At the GGA-PBEsol level, Al₂ZrO₅ [No. 63] (applied [100]–[001] shear of +2.25%) shows a calculated direct gap Eg,dir of 4.888 eV.